Simulation summary

β-ZrF4(-111), reaction Zr* + 4 F* + 2 SiCl4(g) → Zr vacancy + ZrF2Cl2(g) + 2 SiFCl3(g) at a top Zr atom (originally bonded to 6 F), 1.80 nm² cell / ωB97M-V//r2SCAN+rVV10 (remark: r2SCAN+rVV10 missed its lab check on which materials etch) / ΔE$_{overall}$ per atom removed 2.13 eV
fluorinated β-Ga$_2$O$_3$ (010) surface with an F coverage of 11.6 nm⁻², reaction Ga* + 3 F* + SiI4(g) → Ga vacancy + GaF2I(g) + SiFI3(g) at a top Ga atom (originally bonded to 3 F and 2 O), periodic surface cell, 1.37 nm² in area / RPBE//r2SCAN+rVV10 (remark: r2SCAN+rVV10 missed its lab check on which materials etch; the surface is metastable, as it has a lower form) / ΔE$_{overall}$ per atom removed 1.09 eV
HfF4(100), reaction Hf* + 4 F* + 2 HNMe2(g) → Hf vacancy + HfF2(NMe2)2(g) + 2 HF(g) at a top Hf atom (originally bonded to 6 F), 1.52 nm² cell / rev-vdW-DF2//r2SCAN+rVV10 (remark: r2SCAN+rVV10 missed its lab check on which materials etch) / ΔE$_{overall}$ per atom removed 4.85 eV
surface-fluorinated α-Al$_2$O$_3$(0001), 15.3 F nm⁻², reaction Al* + 3 F* + 3 Hhfac(g) → Al vacancy + Al(hfac)3(g) + 3 HF(g) at a top Al atom (originally bonded to 3 O and 3 F), periodic surface cell, 1.37 nm² in area / RPBE//r2SCAN+rVV10 (remark: r2SCAN+rVV10 missed its lab check on which materials etch) / ΔE$_{overall}$ per atom removed 1.99 eV